Computed values

[MPB, on r2SCAN with the gap of HSE06] GaAl2N3 in Cm: least pitch of two waveguides at 532 nm = 856 nm